At the r2SCAN+rVV10 level, a Mo atom (in F5Mo; bonded to 5 F, and to O of the surface) of reacted MoF6 (split into F5MoO (with O from the slab, on La) and F (on La)) on bare hexagonal La₂O₃(0001) surface (coverage = 0.83/nm2) (remark: other products may be lower) shows a shortest bond length Mo-F of 1.83 Å, a longest bond length Mo-F of 2.07 Å, a bond length Mo-O (to the surface) of 1.66 Å and a height above the adsorbate-free surface's top heavy atom of 2.6 Å.